Calculated properties

compound	space group	functional	volume [Å³ per atom]
SrCo2Ga2	I4/mmm	r2SCAN	18.4